At the DFT (PBE) level, a nanosheet of InSb₃Se₄S₂ (remark: doubtful) shows an electron affinity of 4.55 eV.
As measured, Ga3Co (P42/mnm) has a = 6.26, c = 6.48 Å (Ga3Co type, tP16). At the DFT (PBE) level, Ga₃Co in P4₂/mnm, tetragonal shows a lattice constant a of 6.274 Å, a lattice constant c of 6.486 Å, a density of 6.975 g/cm³, a mean distance to the nearest neighbour of 2.379 Å and a shortest distance between two atoms of 2.373 Å.
According to r2SCAN meta-GGA, SnSi2Ge3N8 in Pm has a volume of 12.3 Å³/atom.
According to PBE+D3(BJ), a nanosheet of ordered Mg₀.₅Cd₀.₅Cl₂ in C2/m, monoclinic (3L) has a calculated smallest direct gap of 4.021 eV.
At the DFT (PBE) level, the (11-20) surface of PtCoOSe in R3m (4.7 Å film) shows a work function of 5.02 eV.
According to DFT (PBEsol), the (001) surface of NbPS in Immm, orthorhombic (slab thickness = 5.9 Å) has a mean distance to the nearest neighbour of 2.420 Å, a distance between the film's outermost nuclei of 4.709 Å and a shortest distance between two atoms of 2.217 Å.
According to r2SCAN meta-GGA, Ta2NbV3N6 in P-6 has a density of states within about 0.4 eV of the Fermi level of 0.211 states/eV per atom.
At the HSE06 hybrid DFT level, ordered Zr₀.₅Ti₀.₅S₂ in P3̄m1, trigonal shows a calculated widest gap near the Fermi level of 0.758 eV and a calculated gap between filled and empty levels of 0.758 eV.
According to DFT-LDA, SnTiSSe₃ in Pm, monoclinic has a density of states within about 0.4 eV of the Fermi level of 0.345 states/eV per atom.
According to DFT (PBE), In2GaAs3 in Imm2 has a volume of 27.6 Å³/atom.
According to PET-MAD-S 1.6 (machine-learned potential), Si₃Ge₂Sn in Imm2, orthorhombic has a shear modulus (Hill average) of 40.64 GPa, a Young's modulus (Hill average) of 102.1 GPa, a Poisson's ratio (Hill average) of 0.257, a Vickers hardness (empirical estimate) of 6.136 GPa, a longitudinal speed of sound in a polycrystal of 5.474 km/s and a transverse speed of sound in a polycrystal of 3.132 km/s.
According to r2SCAN meta-GGA, Li4Zn4AsP3 in P-43m has a hole mass (harmonic mean over directions) of 0.227 m_e.
According to DFT (PBE), a nanosheet of BiSb₃Te₄Se₂ has an energy of mixing from Bi2Te2Se and Sb2Te2Se as such sheets of 5.104 meV/atom.
According to DFT (PBEsol), the (100) surface of ordered Hf₀.₅Zr₀.₅Au₂ in C2/m, monoclinic (slab thickness = 13.1 Å) has a density of states within about 0.2 eV of the Fermi level of 0.823 states/eV per atom.
At the HSE06 hybrid DFT level, a sheet of CrPS4 shows a net magnetic moment of 0.50 μB/atom.
At the PBE0+D3(BJ) level, the (100) surface of ordered YSc₀.₅In₀.₅N₂ in I4̄m2, tetragonal (slab thickness = 9.6 Å) shows an electron affinity of 1.73 eV.
At the PET-OMat-S (machine-learned potential) level, CoFe₃Ti₄ in Im3̄m, cubic shows a bulk modulus of 177 GPa.
At the PET-OMAD-S (machine-learned potential) level, a neutral sulfur monovacancy (VS) (next to 3 Co and 1 Nb) in Co₂NbSbS₂ in Pmn2₁, orthorhombic (supercell size: 24 atoms, reference: pure elements) shows a formation energy of 2.88 eV.
In the lab, Pd (fcc, Fm-3m) shows a mean surface energy of 2.1 J/m². At the r2SCAN meta-GGA level, the (0001) surface of hcp Pd in P63/mmc (13.7 Å film) (remark: doubtful: it includes the strain energy of another functional's geometry) shows a surface energy of 1.39 J/m2.
At the RPBE level, the (010) surface of Pb6S5Se in C2/m (12.6 Å film) shows a calculated band gap of 1.08 eV.
According to DFT (PBE), ordered Ga₀.₅Al₀.₅As₀.₅Sb₀.₅ in Pm, monoclinic has a formation energy of -0.26 eV/atom.
According to DFT (PBE), a substitutional lithium impurity at the gold site (LiAu) in Al₇Au₃Lu in R3̄c, rhombohedral (site fraction 1/12) has a substitution energy of 1.80 eV.
According to DFT (PBE), Fe₄B₃ in C2/c, monoclinic has a shortest distance between two atoms of 1.825 Å.
At the DFT-LDA level, a substitutional fluorine impurity at the oxygen site (FO) (next to 1 Hf and 2 Ti) in ordered Hf₁.₅Ti₁.₅N₂O₃ in Amm2, orthorhombic (site fraction 1/18) shows a substitution energy of 0.11 eV.
At the r2SCAN meta-GGA level, the (010) surface of CoMnP in Pnma, orthorhombic (slab thickness = 6.8 Å) (remark: doubtful) shows a work function of 4.48 eV.
According to DFT (PBEsol), the (112̄0) surface of wurtzite boron phosphide (slab thickness = 14.4 Å) has an ionization energy of 5.23 eV.
At the r2SCAN meta-GGA level, a neutral tungsten monovacancy (VW) in a sheet of WSSe (supercell size: 36 atoms, reference: pure elements) (remark: doubtful: it includes the strain energy of another functional's geometry) shows a formation energy of 6.13 eV.
According to HSE06 hybrid DFT, a substitutional tin impurity at the tantalum site (Sn_Ta) in VTaO₅ in Pnma, orthorhombic (site fraction 1/4) (remark: doubtful) has a net spin moment of the cell of 0.998 μB.
At the PET-OMat-S (machine-learned potential) level, the (112̄0) surface of HfSiC₂ in P6₃mc, hexagonal (slab thickness = 5.0 Å) shows a surface energy of 1.60 J/m2.
According to DFT (PBEsol), the (112̄0) surface of Al₆NiPt₃ in P3m1, trigonal (slab thickness = 8.3 Å) (remark: doubtful) has a density of states within about 0.2 eV of the Fermi level of 0.403 states/eV per atom.
According to HSE06 hybrid DFT, a substitutional vanadium impurity at the cadmium site in ordered Mg₀.₅Cd₀.₅Te in R3m, rhombohedral (14.3% V doping, in-plane biaxial strain of +0.75%, (0001) orientation (pseudocubic {111})) (remark: doubtful) has a calculated widest gap near the Fermi level of 1.545 eV.
According to MACE-MPA-0 (machine-learned potential), the (100) surface of Cu2TlTe2 in I4/mmm (3.9 Å film) has a surface energy of 0.14 J/m2.